DFT results

## gas-phase reaction AlH2(iBu) → AlH3 + Me2C=CH2
r²SCAN-D4//PBE0-D3(BJ) results
remark: not checked against measurements
ΔH_298K for the reaction: 104.8 kJ mol⁻¹

## the aqueous cleavage of the Ge-Cl bond of Ge(OH)3-Cl by water, 3 further explicit waters, in pure water, associative path
ωB97M-V/C-PCM//B3LYP-D4 results
remark: this method missed its lab check
Gibbs free energy of association of the separated reactants into the reactant complex at 25 °C: 10.7 kJ mol⁻¹
ΔG of TS1 for Ge-O bond formation at 25 °C with respect to the separate reactants: 15.2 kJ mol⁻¹
Gibbs free energy at 25 °C of adduct intermediate Int1 referenced to the infinitely separated reactants: 1.4 kJ mol⁻¹
ΔG of the second intermediate vs. separated reactants (adduct, 25 °C): 19.7 kJ mol⁻¹
G(TS3, Ge-Cl breaking) − ΣG(isolated reactants) at 25 °C: 27.3 kJ mol⁻¹
Gibbs energy ΔG of the post-reactive complex relative to the reactants at infinite separation (25 °C): 20.7 kJ mol⁻¹